Calculated properties

LAK on r²SCAN geometries gives an In atom (neighbours O at 2.09, 2.09, 2.10 and 2.24 Å; nearest metal Ga at 3.09 Å; 1.73 Å from the defect) at an O vacancy (charge +1; the missing O was bonded to 1 In and 2 Ga; nearest metals In at 1.7 Å, Ga at 1.8 Å, Ga at 2.3 Å, Ga at 3.2 Å and Ga at 3.6 Å) in low-density amorphous structure of InGaZnO4 at 4.75 grams per cubic centimetre (remark: a learned potential made the glass; this form is never the stable one in HSE06) a net s spin on the atom (in its PAW sphere) of 0.055 electrons, a net p spin on the atom (in its PAW sphere) of 0.045 electrons and a net d spin on the atom (in its PAW sphere) of 0.008 electrons.